With transition-state theory on HSE06-D3(BJ)//r2SCAN+rVV10 with a ωB97M-V cluster correction, we obtain for the etch step (*Si)SiF3 + *Ge-F → *Si + *Ge + SiF4(g) (SiF4 leaving, with a neighbour's F; once the site has reacted with 2 F2) on Si0.5Ge0.5(100)-(2×1), with one F on each dimer atom (initial bonded neighbors of one Si at the site: F 1.56 Å, F 1.59 Å, F 1.60 Å, Si 2.34 Å, 1.22 nm² slab cell) (remark: r2SCAN+rVV10 missed its lab check on barriers; one random arrangement of the alloy) a log10 of the rate constant of crossing the barrier in s⁻¹ (25 °C) of -0.1, a log10 of the rate constant of crossing the barrier in s⁻¹ (250 °C) of 5.6 and a log10 of the rate constant of crossing the barrier in s⁻¹ (600 °C) of 8.6.
Calculations on the etch step (*Si)SiF3 + HF(g) + H2O(g) → *SiH + H2O(g) + SiF4(g) (HF breaking the last Si-Si back bond, with H2O as the proton's relay) on H-terminated Si(111) (one H per surface Si atom) (A_cell = 1.15 nm²) with transition-state theory on r2SCAN+rVV10 (remark: this method missed its lab check on barriers; a lower path may exist) yield a log10 of the rate constant of crossing the barrier in s⁻¹ (from the adsorbed state, 25 °C) of -12.9, a log10 of the rate constant of crossing the barrier in s⁻¹ (from the adsorbed state, 250 °C) of -2.8 and a log10 of the rate constant of crossing the barrier in s⁻¹ (from the adsorbed state, 600 °C) of 2.4.
Calculations on the reaction O-H* + MoOCl4 → O-MoOCl3* + HCl (first ligand exchange) on α-cristobalite SiO2(101) with single silanols (one OH per surface Si) at 4.9 per nm² (in-plane supercell area 1.63 nm²) with transition-state theory on ωB97M-V//r2SCAN+rVV10 (remark: r2SCAN+rVV10 missed its lab check on barriers; the products lie above the transition state) yield a log10 of the rate constant of crossing the barrier in s⁻¹ (from the adsorbed state, 300 °C) of 7.6 and a log10 of the rate constant of crossing the barrier in s⁻¹ (from the adsorbed state, 400 °C) of 8.4.